First-principles data

HfO2 (Pca21), C on O's site, charge -2, at a 4-fold site of O, C1 symmetry, local vibrational mode: the only one by RPBE at r2SCAN's lattice (remark: its lab check passed, but had no case like this) => harmonic wavenumber 868 cm-1
OH-terminated α-cristobalite SiO2(101) with 4.9 single Si-OH groups per nm², band of the rock of CH3 bonded to O (2 modes per cell) at the reacting site after the step O-H* + Hf(MeCp)2Me(OMe) → O-Hf(MeCp)Me(OMe)* + MeCpH, simulation cell of 1.6 nm² by rev-vdW-DF2 (remark: such values missed their lab check in r2SCAN+rVV10; the product may have lower forms) => harmonic wavenumber (intensity-weighted mean) 1146 cm-1
pristine Pt(111), band of the symmetric Mo-Cl stretch of Cl bonded to Mo (one mode per cell) at the reacting site after the step MoO2Cl2 → MoOCl2* + O*, simulation cell of 1.1 nm² by rev-vdW-DF2 (remark: such values missed their lab check in r2SCAN+rVV10; the product may have lower forms) => harmonic wavenumber 355 cm-1
a-InGaZnO4 (6.9 OH/nm²), band of the bend of OH bonded to Ga and In (mixed with the bend of OH bonded to two Zn; the 3rd highest in wavenumber of 3 such; one mode per cell) at the reacting site after the step O-H* + AlMe3 → O-AlMe2* + CH4, simulation cell of 1.2 nm² by rev-vdW-DF2 (remark: such values missed their lab check in r2SCAN+rVV10; one small patch, and a learned potential made the glass; the product may have lower forms) => harmonic wavenumber 727 cm-1
bare AlN(10-10), band of the antisymmetric C-H stretch of CH3 bonded to N (the highest in wavenumber of 3 such; one mode per cell) at the reacting site after the step Hf(NMe2)4 → Hf(NMe2)3* + NMe2*, simulation cell of 0.9 nm² by HSE06-D3(BJ) (remark: the product may have lower forms) => harmonic wavenumber 3135 cm-1
TiN(111), with a full layer of O in the places of the next N, band of the symmetric Ti-O stretch of O bonded to three Ti (the higher in wavenumber of 2 such; one mode per cell), simulation cell of 0.9 nm² by r2SCAN+rVV10 (remark: such values missed their lab check in r2SCAN+rVV10; an idealized termination) => harmonic wavenumber 615 cm-1
β-Si3N4(0001) (NH2: 6.0 nm⁻², NH: 6.0 nm⁻²), band of the antisymmetric N-C stretch of CH3 bonded to N (2 modes per cell) at the reacting site after the step N-H* + SiMe2(NMe2)2 → N-SiMe(NMe2)2* + CH4, simulation cell of 1.5 nm² by r2SCAN+rVV10 (remark: such values missed their lab check in r2SCAN+rVV10; the product may have lower forms) => harmonic wavenumber (intensity-weighted mean) 1191 cm-1, harmonic wavenumber with D in place of H 1180 cm-1
Ru(0001), with a quarter layer of O in hcp hollows (2×2), band of the umbrella of CH3 bonded to Pt (the lower in wavenumber of 2 such; 2 modes per cell) at the reacting site after the step Pt(MeCp)Me3 → C9H15Pt* + H* (Pt(MeCp)Me3 dissociates at a C-H bond of the ring's methyl), simulation cell of 1.0 nm² by PBEsol (remark: such values missed their lab check in r2SCAN+rVV10; the product may have lower forms) => harmonic wavenumber (intensity-weighted mean) 1183 cm-1